HSE06 predicts that BaZnOTe [P6_3mc] has an electronic dielectric constant of 5.45, a refr. index of 2.33, a birefringence δ of 0.367, a sub-bandgap reflectance of 0.160 and an electronic dipole polarizability of 14.4 Å³ per formula unit.
r²SCAN predicts that LaCu2InO4 [P-3m1] has an electronic dielectric constant of 5.07, an ionic dielectric constant of 5.87, a refr. index of 2.25, a birefringence δ of 0.176, a sub-bandgap reflectance of 0.148 and an electronic dipole polarizability of 17.6 Å³ per formula unit.
r²SCAN predicts that KLi6BiO6 [R-3m] has an electronic dielectric constant of 3.42, an ionic dielectric constant of 6.08, a refr. index of 1.85, a birefringence δ of 0.008, a sub-bandgap reflectance of 0.089 and an electronic dipole polarizability of 15.8 Å³ per formula unit.
HSE06 gives AgAlO2 [Pna2_1] an electronic dielectric constant of 3.54, a refr. index of 1.88, a birefringence δ of 0.013, a sub-bandgap reflectance of 0.093 and an electronic dipole polarizability of 5.57 Å³ per formula unit.
r2SCAN and PBEsol gives GdTa3O9 [C2/m] an electronic dielectric constant of 5.75, an ionic dielectric constant of 36.7, a refr. index of 2.40, a birefringence δ of 0.162, a sub-bandgap reflectance of 0.169 and an electronic dipole polarizability of 22.3 Å³ per formula unit.
HSE06 predicts that Li2Si3O7 [Pbcm] has an electronic dielectric constant of 2.32, a refr. index of 1.52, a birefringence δ of 0.012, a sub-bandgap reflectance of 0.043 and an electronic dipole polarizability of 10.4 Å³ per formula unit.
r2SCAN+U and HSE06 gives ZnNiO2 [R-3m] an electronic dielectric constant of 4.67, an ionic dielectric constant of 12.1, a refr. index of 2.16, a birefringence δ of 0.009, a sub-bandgap reflectance of 0.135 and an electronic dipole polarizability of 4.97 Å³ per formula unit.
HSE06 gives SrZnOSe [P6_3mc] an electronic dielectric constant of 4.59, a refr. index of 2.14, a birefringence δ of 0.213, a sub-bandgap reflectance of 0.132 and an electronic dipole polarizability of 10.7 Å³ per formula unit.
HSE06 predicts that SnNbF6 [C2/m] has an electronic dielectric constant of 2.48, a refr. index of 1.58, a birefringence δ of 0.031, a sub-bandgap reflectance of 0.050 and an electronic dipole polarizability of 12.0 Å³ per formula unit.
r2SCAN and HSE06 gives AuRu(PO4)2 [P-1] an electronic dielectric constant of 4.43, an ionic dielectric constant of 4.59, a refr. index of 2.10, a birefringence δ of 0.304, a sub-bandgap reflectance of 0.126 and an electronic dipole polarizability of 19.5 Å³ per formula unit.
HSE06 predicts that LiSrN [P42/mmc] has an electronic dielectric constant of 5.33, a refr. index of 2.31, a birefringence δ of 0.201, a sub-bandgap reflectance of 0.156 and an electronic dipole polarizability of 7.61 Å³ per formula unit.
r²SCAN predicts that La8GaAl7O24 [Pm-3m] (remark: has imaginary modes) has an electronic dielectric constant of 4.48, a refr. index of 2.12, a birefringence δ of 0.000, a sub-bandgap reflectance of 0.129, an electronic dipole polarizability of 56.2 Å³ per formula unit and a maximum polar-mode LO frequency ω_LO of 747 cm-1.
r2SCAN and r2SCAN+rVV10 gives wurtzite AgI an electronic dielectric constant of 4.67, an ionic dielectric constant of 1.55, a refr. index of 2.16, a birefringence δ of 0.016, a sub-bandgap reflectance of 0.135 and an electronic dipole polarizability of 9.09 Å³ per formula unit. In experiments on AgI (P63mc), the electronic permittivity is 4.2 (β (wurtzite)), the refractive index is 2.21 (iodargyrite, at 589 nm) and the size of the birefringence is 0.01 (iodyrite, single crystal, at 589 nm).
r2SCAN+U+rVV10 and HSE06 predicts that V2O3(OH)2 [C2/m] has an electronic dielectric constant of 4.96, an ionic dielectric constant of 31.1, a refr. index of 2.23, a birefringence δ of 0.624, a sub-bandgap reflectance of 0.145 and an electronic dipole polarizability of 11.6 Å³ per formula unit.
r2SCAN+U and HSE06 gives Zn2MnSbO6 [P1] an electronic dielectric constant of 4.49, an ionic dielectric constant of 10.7, a refr. index of 2.12, a birefringence δ of 0.152, a sub-bandgap reflectance of 0.129 and an electronic dipole polarizability of 13.8 Å³ per formula unit.
HSE06 gives MgSc2F8 [C2/m] an electronic dielectric constant of 2.24, a refr. index of 1.50, a birefringence δ of 0.077, a sub-bandgap reflectance of 0.040 and an electronic dipole polarizability of 9.06 Å³ per formula unit.
HSE06 predicts that Yb(H2PO2)3 [C2/m] has an electronic dielectric constant of 2.54, a refr. index of 1.59, a birefringence δ of 0.051, a sub-bandgap reflectance of 0.052 and an electronic dipole polarizability of 15.7 Å³ per formula unit.
HSE06 gives K2NaNiF6 [I4/mmm] an electronic dielectric constant of 2.18, a refr. index of 1.48, a birefringence δ of 0.026, a sub-bandgap reflectance of 0.037 and an electronic dipole polarizability of 9.15 Å³ per formula unit.
r²SCAN predicts that SrAg2P4O12 [P4/nbm] has an electronic dielectric constant of 2.83, an ionic dielectric constant of 4.41, a refr. index of 1.68, a birefringence δ of 0.005, a sub-bandgap reflectance of 0.065 and an electronic dipole polarizability of 22.8 Å³ per formula unit.
HSE06 gives SrSnSi3O9 [P-6c2] an electronic dielectric constant of 2.65, a refr. index of 1.63, a birefringence δ of 0.009, a sub-bandgap reflectance of 0.057 and an electronic dipole polarizability of 15.9 Å³ per formula unit.
r²SCAN gives Na3RhH6 [Pnma] an electronic dielectric constant of 3.21, an ionic dielectric constant of 4.71, a refr. index of 1.79, a birefringence δ of 0.044, a sub-bandgap reflectance of 0.081 and an electronic dipole polarizability of 11.6 Å³ per formula unit.
HSE06 gives MgMn2O8 [P-3m1] an electronic dielectric constant of 3.24, a refr. index of 1.80, a birefringence δ of 0.072, a sub-bandgap reflectance of 0.082 and an electronic dipole polarizability of 14.6 Å³ per formula unit.
HSE06 predicts that Y4MgCr3O12 [P-1] has an electronic dielectric constant of 4.57, a refr. index of 2.14, a birefringence δ of 0.094, a sub-bandgap reflectance of 0.132 and an electronic dipole polarizability of 28.5 Å³ per formula unit.
r2SCAN+U and HSE06 gives Ca2YWO6 [P2_1/c] an electronic dielectric constant of 4.24, an ionic dielectric constant of 21.5, a refr. index of 2.06, a birefringence δ of 0.029, a sub-bandgap reflectance of 0.120 and an electronic dipole polarizability of 16.1 Å³ per formula unit.
r2SCAN+U and PBEsol+U predicts that YFeSbO6 [P312] has an electronic dielectric constant of 6.48, an ionic dielectric constant of 10.2, a refr. index of 2.55, a birefringence δ of 0.446, a sub-bandgap reflectance of 0.190 and an electronic dipole polarizability of 17.2 Å³ per formula unit.
r2SCAN and r2SCAN+rVV10 predicts that HgSnS [P3m1] has an electronic dielectric constant of 9.81, an ionic dielectric constant of 2.78, a refr. index of 3.13, a birefringence δ of 0.042, a sub-bandgap reflectance of 0.266 and an electronic dipole polarizability of 15.4 Å³ per formula unit.
HSE06 gives Cs2HgO2 [I4/mmm] an electronic dielectric constant of 3.05, a refr. index of 1.75, a birefringence δ of 0.219, a sub-bandgap reflectance of 0.074 and an electronic dipole polarizability of 13.3 Å³ per formula unit.
r²SCAN predicts that WMoO6 [R3m] (remark: has imaginary modes) has an electronic dielectric constant of 5.17, a refr. index of 2.27, a birefringence δ of 0.213, a sub-bandgap reflectance of 0.151, an electronic dipole polarizability of 15.6 Å³ per formula unit and a maximum polar-mode LO frequency ω_LO of 1062 cm-1.
HSE06 gives TlDyTe2 [R-3m] an electronic dielectric constant of 8.72, a refr. index of 2.95, a birefringence δ of 0.099, a sub-bandgap reflectance of 0.244 and an electronic dipole polarizability of 23.3 Å³ per formula unit.
r²SCAN predicts that PtSe [P42/m] has an electronic dielectric constant of 18.3, an ionic dielectric constant of 1.83, a refr. index of 4.28, a birefringence δ of 0.103, a sub-bandgap reflectance of 0.386 and an electronic dipole polarizability of 8.08 Å³ per formula unit.
HSE06 predicts that GdFeO3-type BiMnO3 has an electronic dielectric constant of 7.07, a refr. index of 2.66, a birefringence δ of 0.141, a sub-bandgap reflectance of 0.206 and an electronic dipole polarizability of 9.67 Å³ per formula unit.
r²SCAN predicts that Lu(SeO3)F [P21/c] has an electronic dielectric constant of 3.48, an ionic dielectric constant of 7.31, a refr. index of 1.87, a birefringence δ of 0.152, a sub-bandgap reflectance of 0.091 and an electronic dipole polarizability of 8.40 Å³ per formula unit.